Calculated properties

| formula | space group | case | theory | a [Å] | c-axis length [Å] | density ρ [g/cm³] | average nearest-neighbor distance ⟨dNN⟩ [Å] | shortest In–neighbor distance in the first coordination shell [Å] | largest In–ligand distance in the first coordination shell [Å] |
|---|---|---|---|---|---|---|---|---|---|
| InBP2 | R3m | -3% biaxial strain in the (10-10) plane | DFT-PBE | 3.740 | 36.60 | 4.346 | 2.138 | 2.421 | 2.486 |